{"formula": "RuIr6Ni", "sg": "P4/mmm", "xc": "LDA (VWN)", "electronic density of states near the Fermi level (within about 0.2 eV) [states/eV per atom]": 1.031}
{"formula": "Ta2B", "sg": "I4/mcm", "case": "+3% biaxial strain in the (001) plane", "xc": "PBEsol", "electronic density of states near the Fermi level (within about 0.2 eV) [states/eV per atom]": 0.499, "strain energy [meV atom⁻¹]": 35.30, "mean in-plane stress σ∥ (positive = tensile) [GPa]": 13.99}
{"formula": "VPtSe3Te", "sg": "Cm", "case": "+2% (100) biaxial strain", "xc": "r2SCAN+D3(BJ)", "remark": "doubtful: the average over energy may be far from the value at the Fermi level itself, and can even change the other way", "electronic density of states near the Fermi level (within about 0.2 eV) [states/eV per atom]": 0.299, "spin polarization around the Fermi energy [%]": 41.96}
{"formula": "Pd3Se4", "sg": "C2/m", "case": "-1.5% uniaxial strain along [100], other dimensions held", "xc": "r²SCAN", "electronic density of states near the Fermi level (within about 0.2 eV) [states/eV per atom]": 0.443}
{"formula": "silicon ditelluride", "sg": "I4/mcm", "case": "under 4.5 GPa", "xc": "WC", "electronic density of states near the Fermi level (within about 0.2 eV) [states/eV per atom]": 0.540}
{"formula": "Zr2Ga3", "sg": "Cmcm", "xc": "HSE06", "electronic density of states near the Fermi level (within about 0.2 eV) [states/eV per atom]": 0.359, "G_VRH [GPa]": 73.58, "Young's modulus (Voigt–Reuss–Hill average) [GPa]": 182.8, "isotropic Poisson ratio (VRH)": 0.242, "aggregate compressional wave velocity VP [km/s]": 5.525, "transverse acoustic velocity vT in polycrystalline form [km/s]": 3.223}
{"formula": "ZrNiSi2", "sg": "Pmn2_1", "xc": "BEEF-vdW", "electronic density of states near the Fermi level (within about 0.2 eV) [states/eV per atom]": 0.304}
{"formula": "La4As2SbBi", "sg": "P2/m", "case": "-2.4% uniaxial strain along [100]", "xc": "PBEsol", "electronic density of states near the Fermi level (within about 0.2 eV) [states/eV per atom]": 0.173, "strain energy [meV atom⁻¹]": 3.802, "uniaxial tensile stress (negative in compression) [GPa]": -1.558}
{"formula": "Ni2PdSn2", "sg": "P3m1", "case": "+1% biaxial strain in the (0001) plane", "xc": "r²SCAN", "electronic density of states near the Fermi level (within about 0.2 eV) [states/eV per atom]": 0.436, "strain energy [meV atom⁻¹]": 2.862, "mean in-plane stress σ∥ (positive = tensile) [GPa]": 2.911}
{"formula": "In2Sn7", "sg": "P-31m", "case": "-0.5% (0001) biaxial strain", "xc": "PBEsol", "electronic density of states near the Fermi level (within about 0.2 eV) [states/eV per atom]": 0.439, "mean in-plane stress σ∥ (positive = tensile) [GPa]": -0.651}
{"formula": "MnFe2MgN", "sg": "P4/mmm", "xc": "r²SCAN", "remark": "doubtful: it relaxed to a cell whose proportions differ from the given one's by over 8%", "electronic density of states near the Fermi level (within about 0.2 eV) [states/eV per atom]": 0.469, "spin polarization around the Fermi energy [%]": -76.69, "G_VRH [GPa]": 61.45, "Young's modulus (Voigt–Reuss–Hill average) [GPa]": 162.6, "elastic constant C11 [GPa]": 285.4, "elastic constant C12 [GPa]": 127.0}
{"formula": "SnZn4SSe4", "sg": "R3m", "xc": "rev-vdW-DF2", "electronic density of states near the Fermi level (within about 0.2 eV) [states/eV per atom]": 0.124}